With r2SCAN + SOC, we obtain for RbCuSb2Se4·H2O in #62 a SOC-induced valence-band spin splitting of 0.00 meV, a valence-band spin-splitting strength α_v of 0.00 eV Å, a SOC-induced conduction-band spin splitting of 0.00 meV and a coefficient α of the linear-in-k spin splitting in the conduction band of 0.00 eV Å.
Calculations on Cs2SbAs in Imm2 with r2SCAN + SOC yield a SOC-induced valence-band spin splitting of 83 meV and a SOC-induced conduction-band spin splitting of 0.00 meV.
With r2SCAN + SOC, we obtain for Rb3Sc3HfSe8 in #166 a SOC-induced valence-band spin splitting of 0.00 meV, a valence-band spin-splitting strength α_v of 0.00 eV Å, a SOC-induced conduction-band spin splitting of 0.00 meV and a coefficient α of the linear-in-k spin splitting in the conduction band of 0.00 eV Å.
Calculations on YCuTe2 in #62 with r2SCAN + SOC yield a SOC-induced valence-band spin splitting of 0.00 meV, a valence-band spin-splitting strength α_v of 0.00 eV Å, a SOC-induced conduction-band spin splitting of 0.00 meV and a coefficient α of the linear-in-k spin splitting in the conduction band of 0.00 eV Å.
With r2SCAN + SOC, we obtain for K2AgAsCl6 in #148 a SOC-induced valence-band spin splitting of 0.00 meV, a valence-band spin-splitting strength α_v of 0.00 eV Å, a SOC-induced conduction-band spin splitting of 0.00 meV and a coefficient α of the linear-in-k spin splitting in the conduction band of 0.00 eV Å.
With r2SCAN + SOC, we obtain for KTl2PaS4 in #10 a SOC-induced valence-band spin splitting of 0.00 meV, a valence-band spin-splitting strength α_v of 0.00 eV Å, a SOC-induced conduction-band spin splitting of 0.00 meV and a coefficient α of the linear-in-k spin splitting in the conduction band of 0.00 eV Å.
Calculations on Cs2NaVSe4 in #11 with r2SCAN + SOC yield a SOC-induced valence-band spin splitting of 0.00 meV, a valence-band spin-splitting strength α_v of 0.00 eV Å, a SOC-induced conduction-band spin splitting of 0.00 meV and a coefficient α of the linear-in-k spin splitting in the conduction band of 0.00 eV Å.
Calculations on Sr2ZnAsP in #11 with r2SCAN + SOC yield a SOC-induced valence-band spin splitting of 0.00 meV, a valence-band spin-splitting strength α_v of 0.00 eV Å, a SOC-induced conduction-band spin splitting of 0.00 meV and a coefficient α of the linear-in-k spin splitting in the conduction band of 0.00 eV Å.